First-principles data

C13H12BrN3O4 in Cc, No. 9 by r2SCAN+rVV10 -> computed bandgap energy 2.9 eV
CsAcCoO4 in P21/m, No. 11 by r2SCAN+U -> ⟨q_Bader⟩(Cs) 0.87 e, ⟨q_Bader⟩(Co) 1.64 e, ⟨q_Bader⟩(Ac) 2.29 e, ⟨q_Bader⟩(O) -1.20 e
Cu6Au2Zn in C2/m, No. 12 by DFT-r2SCAN -> ⟨q_Bader⟩(Cu) 0.06 e, ⟨q_Bader⟩(Au) -0.44 e, ⟨q_Bader⟩(Zn) 0.50 e
La5ZnSn3 in P63/mcm by DFT-r2SCAN -> Vzz(Zn) -3.83 ×10²¹ V/m², zinc electric field gradient (EFG) asymmetry parameter 0.00, absolute value of eQV_zz/h at the zinc nucleus 11.3 MHz, highest zero-field quadrupole resonance frequency of the Zn nuclei 3.39 MHz, Vzz(Sn) -6.78 ×10²¹ V/m², tin electric field gradient (EFG) asymmetry parameter 0.66
Sr3Zn4Al4 in I-43m, No. 217 by DFT-r2SCAN -> Sr 4d PDOS at EF (states/eV/Sr atom) 0.52, Zn 3d PDOS at EF (states/eV/Zn atom) 0.012, Al 3p PDOS at EF (states/eV/Al atom) 0.35
Cu5PuBr12 in C2/m by r2SCAN+U+rVV10 -> centroid of the occupied Br 4p PDOS (EF = 0) -2.93 eV
Ba2Zn3Ge5 in Ibam, No. 72 by DFT-r2SCAN -> ⟨q_Bader⟩(Ba) 1.26 e, ⟨q_Bader⟩(Zn) 0.07 e, ⟨q_Bader⟩(Ge) -0.55 e
ReAlGe in I4mm, No. 107 by DFT-r2SCAN -> volume 14 Å³/atom
CaSc4Ni5 in P4/mmm by DFT-r2SCAN -> ⟨q_Bader⟩(Ca) 1.24 e, ⟨q_Bader⟩(Sc) 1.47 e, ⟨q_Bader⟩(Ni) -1.43 e
Bi3SbTe6 in R-3m by r2SCAN+rVV10 -> bismuth 6s occupation number per atom 2.0, occupied Bi 6s band centre relative to the VBM -11.00 eV, bismuth 6p occupation number per atom 2.6, antimony 5s occupation number per atom 1.9, occupied Sb 5s band centre relative to the VBM -8.91 eV, antimony 5p occupation number per atom 2.7
SrMg2Au in Cmcm by DFT-r2SCAN -> ε2^inter(3 eV) 5.7, ε2^inter(5 eV) 2.8
Ni6ZnAl5 in Cmmm, No. 65 by DFT-r2SCAN -> shortest Ni–Al bond length 2.46 Å, shortest Ni–Zn bond length 2.49 Å